[MACE-MPA-0 (machine-learned potential)] intermetallic CrMoRu in Imma: polycrystalline transverse sound velocity = 3.119 km s⁻¹, Debye temperature from elastic constants = 435.6 K
[GGA-PBEsol] aluminum scandium indium nitride AlScInN3 in P2/m: polycrystalline transverse sound velocity = 4.746 km s⁻¹, Debye temperature from elastic constants = 709.5 K